orthorhombic GeSiSbP₃ (Pnma), temperature: 300, bands: hse06, carriers: holes, doping: 19; phonons at Γ and the response to a field (r2SCAN+rVV10); static permittivity, as AMSET was given it: 11.4; polar phonon's effective energy: 34 meV
tetragonal Li₄AgCl₅ (I4/mmm), temperature: 300, carriers: holes, doping: 19; phonons at Γ and the response to a field (r2SCAN+rVV10); static permittivity, as AMSET was given it: 17.7; polar phonon's effective energy: 36 meV